First-principles data

At the r²SCAN+rVV10 level, C5H11Cl2O3V (space group P-1, No. 2) shows a formation energy per atom of -0.63 eV per atom. According to r2SCAN meta-GGA, BaZnGa2Si (space group Imm2, No. 44) has a Ba 5d projected DOS at the Fermi level (states/eV per Ba atom) of 0.16, a Zn 3d projected DOS at the Fermi level (states/eV per Zn atom) of 0.008, a Ga 4s projected DOS at the Fermi level (states/eV per Ga atom) of 0.038, a Ga 4p projected DOS at the Fermi level (states/eV per Ga atom) of 0.20 and a Si 3p projected DOS at the Fermi level (states/eV per Si atom) of 0.20. At the r²SCAN+rVV10 level, Cs4TeSe (space group P4/mmm, No. 123) shows a formation energy per atom of -1.26 eV per atom. At the r²SCAN+rVV10 level, Rb2PbHBr5 (space group Cmc21, No. 36) shows an E above hull of 32 meV per atom, a cohesive energy of 2.91 eV per atom, a ρ of 4.42 g/cc and a formation energy per atom including spin-orbit coupling of -1.261 eV per atom. At the r2SCAN meta-GGA level, SrScPO (space group Pmc21, No. 26) (remark: elastically unstable) shows an elastic tensor component C44 of 25.1 GPa, an elastic tensor component C55 of 25.1 GPa and an elastic tensor component C66 of -2.3 GPa. According to r2SCAN meta-GGA, Sc3RhPdPtGa3 (space group P-6, No. 174) has an intraband plasma frequency of 3.05 eV, a Fermi-surface rms average of vF of 2.94 ×10⁵ m/s, a ρλ of 18.1 ×10⁻¹⁶ Ω m², a smallest principal plasma frequency of 3.01 eV, a largest principal value of ωp of 3.14 eV and a figure of merit ρλ along the optimal transport axis of 15.3 ×10⁻¹⁶ Ω m². According to r2SCAN meta-GGA, Y3TaRu4 (space group P4/mmm, No. 123) has a CIELAB lightness L* of 74, an a* of 1, a b* value of 2 and a C* value in CIELAB color space of 3. At the r2SCAN meta-GGA level, NbVCr (space group Imma, No. 74) shows a maximum ρλ over the transport axes of 16.9 ×10⁻¹⁶ Ω m². At the r²SCAN+rVV10 level, AcUZrS6 (space group P-31c, No. 163) shows a net magnetization of 0.00 Bohr magnetons per atom. According to r2SCAN meta-GGA, YScCuGa (space group F-43m, No. 216) has a bulk modulus B of 82 GPa. At the r2SCAN meta-GGA level, Rb3Cu8S6 (space group C2/m, No. 12) shows a formation energy per atom of -0.61 eV per atom. According to r2SCAN meta-GGA, Na2Ag2ThS4 (space group C2/m, No. 12) has an E above hull of 48 meV per atom, a cohesive energy of 4.12 eV per atom, a ρ of 4.95 g/cc and a formation energy per atom including spin-orbit coupling of -1.272 eV per atom. At the r2SCAN meta-GGA level, LaScMgZn (space group P4mm) shows a hyperbolic spectral bandwidth Δ(ħω) of 0.00 eV and a mean interband ε″ (800–2500 nm) of 43. According to r2SCAN meta-GGA, BaCaPt2Ga4 (space group Amm2, No. 38) has an elastic tensor component C44 of 16.4 GPa, an elastic tensor component C55 of 22.0 GPa and an elastic tensor component C66 of 52.9 GPa. According to r2SCAN meta-GGA, Cr2AlB2 (space group Cmmm, No. 65) has a closest B–B contact distance of 1.76 Å, a NN Cr–B separation of 2.16 Å and a NN Al–B separation of 2.26 Å. At the r2SCAN meta-GGA level, Y4CuZn2Al (space group R-3m, No. 166) shows a formation energy per atom of -0.35 eV per atom.